With DFT-r2SCAN, we obtain for Nb3Fe3Si2 in R-3m a largest site-resolved magnetic moment of 2.27 Bohr magnetons, a saturation magnetization of 0.00 T, a magnitude of the spin polarisation P at the Fermi energy of 0.00 % and a ferromagnetic stabilization energy relative to the lowest competing magnetic order of -43 meV per magnetic atom. With the study of adsorption in HSE06 (starting from r²SCAN's structures), we obtain for a (100) slab of antiperovskite AuCa₃N an energy of hydrogen adsorption with the Heyd–Scuseria–Ernzerhof (HSE06) functional of -1.10 eV, an energy of nitrogen adsorption with the Heyd–Scuseria–Ernzerhof (HSE06) functional of -0.63 eV and a HSE06 adsorption energy of H relative to that of N of -0.47 eV. With DFT-r2SCAN, we obtain for silver tetrachloropalladate(II) in P4/ncc a magnetic moment per atom of 0.00 μB per atom. Calculations on a (111) slab of dimanganese trioxide in Pbcn with DFT-r2SCAN yield an E_surf of 1.00 J m-2. Calculations on MgSi₂B₁₂ in C2/m with DFT-HSE06 yield a calculated E_gap of 2.58 eV. Calculations on BeB2ON2 in Cmc21 with DFT-r2SCAN yield a shear modulus G of 281 GPa and a modulus of elasticity of 649 GPa. Calculations on the (0001) surface of Ca2Pd6Si in R-3m with DFT (LDA) yield an E_surf of 1.54 J m-2. Calculations on the (111) surface of SrIr2 in Fd-3m with DFT-r2SCAN yield an E_vac − EF of 2.41 eV. Measurements on ThTe3 (P21/m) find a density of 7.44 g/cm³ (monoclinic, X-ray). Calculations on thorium tritelluride in P2₁/m with r²SCAN+rVV10 yield a crystal density of 7.15 g/cm3, a decomposition energy (negative if stable) of -24 meV/atom and an atomisation energy per atom of 4.61 eV atom⁻¹. With DFT-r2SCAN, we obtain for Al₂ZnSiN₄ in I4̄2m a shear modulus G of 130 GPa and a modulus of elasticity of 325 GPa. Experiment gives YbCl2 (Pbca) a density of 5.27 g/cm³. With DFT-HSE06, we obtain for ytterbium dichloride in P4₂/mnm a calculated minimum direct energy gap of 3.20 eV, a calculated band gap in the presence of spin-orbit coupling of 2.56 eV, a crystal density of 4.52 g/cm3 and a decomposition energy (negative if stable) of -299 meV/atom. With r²SCAN+U, we obtain for nickel(II) selenite in Pnma a magnetic moment per atom of 0.00 μB per atom. Calculations on Bi₃CoMg₄Na₄ in C2/m with DFT-r2SCAN yield a magnetic moment per atom of 0.00 μB per atom. Calculations on Ca4NiO6 in R-3c with the study of doping limits (r²SCAN, against HSE06's band edges) yield a p-type doping limit relative to the valence band maximum of 1.26 eV and an n-type Fermi-level limit below EC of 0.45 eV. Calculations on Cd4S7 in R3 with DFT-r2SCAN yield a compression modulus of 54 GPa. Calculations on In₄CsAs₃Se₂ in C2/c with r²SCAN+rVV10 yield a shear modulus G of 15 GPa and a modulus of elasticity of 41 GPa.